Computed values

1. tetragonal Mg4HfAg5 in P4/mmm: PET-OMat-S (machine-learned potential) shear modulus (Hill average) 27.95 GPa, Young's modulus (Hill average) 74.03 GPa, elastic constant C11 86.76 GPa, elastic constant C12 64.12 GPa, elastic constant C13 60.99 GPa, elastic constant C33 86.41 GPa
2. orthorhombic Na2Pt3O4 in Immm: DFT-r2SCAN formation energy -1.0 eV per atom
3. triclinic Cu3As2O8 in P-1: DFT-PBEsol (remark: not the ground state; doubtful: two programs disagree under PBEsol) density of states within about 0.4 eV of the Fermi level 0.267 states/eV per atom, spin polarisation near the Fermi level 12.57 %
4. hexagonal Ni2Mo3O8 in P63mc, -2% biaxial strain in the (0001) plane: PBEsol+DMFT (remark: doubtful: a label or description may not fit the structure that was computed) largest lasting moment of a d shell in the paramagnet 1.863 μB, largest instantaneous moment of a d shell 1.917 μB